Within HSE06-D3(BJ)//r2SCAN+rVV10, the reaction Ti* + SnCl4(g) → [1 Sn in Ti's place]* + TiCl4(g) at a top Ti atom (originally bonded to 5 O) on bare anatase TiO2(101) (1.55 nm² cell) (remark: not checked against measurements) is found to have a ΔE_rxn of the conversion of 1.79 eV.

Within rev-vdW-DF2//r2SCAN+rVV10, the reaction Co* + Ga(CH3)3(g) → [1 Ga in Co's place, with 1 CH3 adsorbed]* + Co(CH3)2(g) at a top Co atom (originally bonded to 5 O) on unpassivated CoO(100) surface (1.42 nm² cell) (remark: not checked against measurements; its electronic state is in doubt) is found to have a ΔE_rxn of the conversion of 1.32 eV.

The reaction Ni* + GaCl3(g) → [1 Ga in Ni's place, with 1 Cl adsorbed]* + NiCl2(g) at a top Ni atom (originally bonded to 5 O) on unpassivated NiO(100) surface (1.38 nm² cell) was studied in rev-vdW-DF2//r2SCAN+rVV10 (remark: not checked against measurements), where its ΔE_rxn of the conversion equals -0.16 eV.